Computed values

TASK gives CaTiH6 (space group No. 166) an electron band mass of 0.55 m_e.